Simulation summary

With r2SCAN meta-GGA, we obtain for SnPbSi<sub>6</sub> (space group P-42m, No. 111) a calculated density of 4.310 g/cm^3, a mean nearest-neighbour (NN) spacing of 2.448 angstrom, a length of lattice vector a of 5.726 angstrom, a cell length c of 5.810 angstrom and an average distance from the Pb site to its 4 nearest neighbors of 2.611 angstrom.